{"compound": "BiHfNbO6", "space_group": "P42nm, #102", "method": "DFT (r2SCAN)", "mean electron effective mass [m_e]": 2.20}
{"compound": "C7H6ClN5Zn", "space_group": "Cc, #9", "method": "r2SCAN+rVV10", "mean electron effective mass [m_e]": 4.00}
{"compound": "KDySiS4", "space_group": "P21", "method": "DFT (r2SCAN)", "mean electron effective mass [m_e]": 1.40}
{"compound": "Rb2VTe3", "space_group": "P-1", "method": "r2SCAN+rVV10", "mean electron effective mass [m_e]": 4.60}
{"compound": "ZnTiF6", "space_group": "Fm-3m", "method": "DFT (r2SCAN)", "mean electron effective mass [m_e]": 29.00}
{"compound": "KTl2PO4", "space_group": "Pmn21, #31", "method": "r2SCAN+rVV10", "mean electron effective mass [m_e]": 0.52}
{"compound": "TlYS2", "space_group": "R-3m, #166", "method": "r2SCAN+rVV10", "mean electron effective mass [m_e]": 0.94}
{"compound": "CoMnBr4", "space_group": "C2/m, #12", "method": "r2SCAN+U+rVV10", "mean electron effective mass [m_e]": 16.00}
{"compound": "BaAu2SnSe3S", "space_group": "P1, #1", "method": "r2SCAN+rVV10", "mean electron effective mass [m_e]": 0.40}
{"compound": "CsCaPS4", "space_group": "P21/m, #11", "method": "r2SCAN+rVV10", "mean electron effective mass [m_e]": 0.82}
{"compound": "Rb6MoP4", "space_group": "P63mc, #186", "method": "r2SCAN+rVV10", "mean electron effective mass [m_e]": 2.10}
{"compound": "Rb2PbCr2O8", "space_group": "R-3m, #166", "method": "DFT (r2SCAN)", "mean electron effective mass [m_e]": 2.00}
{"compound": "Hf3GeO8", "space_group": "I-42m, #121", "method": "DFT (r2SCAN)", "mean electron effective mass [m_e]": 1.50}
{"compound": "ZnAl2Te3Se", "space_group": "P1, #1", "method": "r2SCAN+rVV10", "mean electron effective mass [m_e]": 0.24}
{"compound": "Li8IrO6", "space_group": "R-3, #148", "method": "DFT (r2SCAN)", "mean electron effective mass [m_e]": 4.50}
{"compound": "Na2HfBr6", "space_group": "P-31m, #162", "method": "r2SCAN+rVV10", "mean electron effective mass [m_e]": 3.70}
{"compound": "NaAuBr4", "space_group": "P21/c, #14", "method": "r2SCAN+rVV10", "mean electron effective mass [m_e]": 0.94}
{"compound": "Sr3Ga3SbSi2O14", "space_group": "P321, #150", "method": "DFT (r2SCAN)", "mean electron effective mass [m_e]": 0.45}
{"compound": "C4H5N3", "space_group": "Cmc21, #36", "method": "r2SCAN+rVV10", "mean electron effective mass [m_e]": 2.50}
{"compound": "Tl4Tb3TmS8", "space_group": "R-3m", "method": "r2SCAN+rVV10", "mean electron effective mass [m_e]": 0.99}
{"compound": "Mg2RuO4", "space_group": "P4122, #91", "method": "DFT (r2SCAN)", "mean electron effective mass [m_e]": 26.00}
{"compound": "Rb3Sr2PaO6", "space_group": "C2/m, #12", "method": "DFT (r2SCAN)", "mean electron effective mass [m_e]": 12.00}
{"compound": "Na5P3O10·6H2O", "space_group": "P-1", "method": "r2SCAN+rVV10", "mean electron effective mass [m_e]": 0.54}
{"compound": "K3Tb3ThSe8", "space_group": "R-3m, #166", "method": "r2SCAN+rVV10", "mean electron effective mass [m_e]": 0.72}